{"compound": "P63/mmc Hf(0001) on P3121 BaZnO2(0001)", "method": "r2SCAN+rVV10 with HSE06 band edges", "remark": "this method failed a lab check: a barrier's change between two metals on one substrate", "electron barrier [eV]": 0.53, "hole barrier [eV]": 3.45}
{"compound": "Au₂Pb–c-BN(001) interface", "method": "r2SCAN", "interface energy [J/m²]": 4.60}
{"compound": "monoclinic ZnV₂O₆(001)/tetragonal Ga₂AsP(100) [zincblende (110)] interface", "method": "r2SCAN+rVV10 with HSE06 band edges", "valence offset (film less substrate) [eV]": -2.28, "conduction offset (film less substrate) [eV]": -0.46}
{"compound": "cubic LaSn₃(111)/chalcopyrite MgGeP₂(100)", "method": "r2SCAN+rVV10", "remark": "this method failed a lab check: work of separation", "work of separation [J/m²]": 1.10}
{"compound": "chalcopyrite AgGaTe₂(110)/rhombohedral CuAlO₂(011̄2)", "method": "r2SCAN+rVV10", "work of separation [J/m²]": 0.54, "shortest distance across [Å]": 2.03, "interface dipole [eV]": 0.51}
{"compound": "rhombohedral LiCoO₂(0001)/orthorhombic Si₂N₂O(100)", "method": "r2SCAN+rVV10", "shortest distance across [Å]": 1.87}
{"compound": "rhombohedral Sb₂Te₂Se(0001)/cubic CaSe(100)", "method": "r2SCAN+rVV10", "work of separation [J/m²]": 0.31, "shortest distance across [Å]": 3.53, "interface dipole [eV]": 0.25}
{"compound": "bcc W(110) contact on monoclinic ScAl₃N₄(010) [wurtzite (11-20)]", "method": "r2SCAN+rVV10 with HSE06 band edges", "remark": "this method failed a lab check: a barrier's change between two metals on one substrate", "electron barrier [eV]": 2.22, "hole barrier [eV]": 2.82}
{"compound": "In(101) on YOF(0001) (rhombohedral oxyfluoride structure)", "method": "r2SCAN+rVV10", "spacing [Å]": 2.91}
{"compound": "half-Heusler NbFeSb(110)/zinc-blende ZnTe(110)", "method": "r2SCAN+rVV10", "work of separation [J/m²]": 2.00, "shortest distance across [Å]": 2.55, "interface dipole [eV]": 0.07}
{"compound": "hexagonal Mg(101̄0)/hexagonal GaN(101̄0)", "method": "r2SCAN+rVV10", "shortest distance across [Å]": 2.01, "interface dipole [eV]": -1.22}
{"compound": "F as an interstitial at the interface of C54-TiSi2(311) on Si(111)", "system": "1.3×10¹⁴ per cm²", "method": "HSE06", "remark": "another sort of site lies lower; the contact is strongly strained; an idealized interface; the same calculation in r2SCAN failed its lab check", "energy relative to the main interface site (as an interstitial, in the interior of Si) [eV]": 1.38, "energy relative to the main interface site (in place of Si, in the second atomic layer of Si) [eV]": -0.17, "energy relative to the main interface site (as an interstitial, in the interface) [eV]": 0.00, "energy relative to the main interface site (as an interstitial, in the interior of C54-TiSi2) [eV]": 2.26}
{"compound": "X₁-La₂SiO₅(010)/bcc Mo(100)", "method": "r2SCAN+rVV10", "remark": "an idealized interface; this method failed its lab check", "inverse interface capacitance with frozen ions [m²/F]": -1.3, "added equivalent oxide thickness with frozen ions [Å]": -0.4}
{"compound": "hexagonal Ni₃N(0001)/trigonal SrMg₂Sb₂(0001)", "method": "r2SCAN+rVV10", "remark": "this method failed a lab check: work of separation", "work of separation [J/m²]": 2.21}
{"compound": "tetragonal Ti₅Si₄(100)/orthorhombic BaZnOS(110)", "method": "r2SCAN+rVV10", "shortest distance across [Å]": 1.74, "interface dipole [eV]": 0.83}
{"compound": "Sb(0001)/ML WSi₂N₄ junction", "method": "r2SCAN+rVV10", "unrelaxed work of separation [J/m²]": 0.242, "spacing [Å]": 3.561, "work function of the contact [eV]": 4.299, "change of vacuum level on adding the sheet [eV]": -0.211}
{"compound": "cubic TiW(100) [bcc (100)]/tetragonal PbTiO₃(100)", "method": "r2SCAN+rVV10", "remark": "this method failed a lab check: work of separation", "work of separation [J/m²]": 2.87}
{"compound": "zircon-type HfSiO₄(110)/orthorhombic Mg₂SiO₄(100)", "method": "r2SCAN+rVV10", "work of separation [J/m²]": 0.67, "shortest distance across [Å]": 1.98, "interface dipole [eV]": 0.05}
{"compound": "interface of Cd₀.₅Zn₀.₅S with ZnSe, coherently strained to (001)-oriented ZnSe", "method": "HSE06 with spin–orbit coupling", "electron barrier from the first layer into the second [eV]": 0.379, "hole barrier from the first layer into the second [eV]": -0.625, "calculated first layer's gap [eV]": 2.570, "calculated second layer's gap [eV]": 2.323}
{"compound": "Sr₃Ir/a-Al₂O₃ interface", "method": "r2SCAN with HSE06 band edges", "remark": "a learned potential made the glass; doubtful", "hole barrier [eV]": 5.106}
{"compound": "bilayer In2Te5 (group 15)", "method": "r2SCAN+rVV10", "normal stiffness [GPa/nm]": 39.2, "shear stiffness [GPa/nm]": 11.1, "gap between the layers' outermost nuclei [Å]": 2.646}
{"compound": "K0.5Ag0.5SbO3/NaTaO3 on SrTiO3(001)", "method": "a dielectric-dependent hybrid with spin–orbit coupling", "hole barrier from the first layer into the second [eV]": 0.847, "calculated first layer's gap [eV]": 1.165, "calculated second layer's gap [eV]": 4.452}
{"compound": "Ta(110) deposited on TiSi₂(001) (C54 type)", "method": "r2SCAN+rVV10", "spacing [Å]": 2.14}
{"compound": "cubic RuSi(100)/orthorhombic CaSO₄(010)", "method": "r2SCAN+rVV10", "work of separation [J/m²]": 0.46, "shortest distance across [Å]": 2.26, "interface dipole [eV]": 0.72}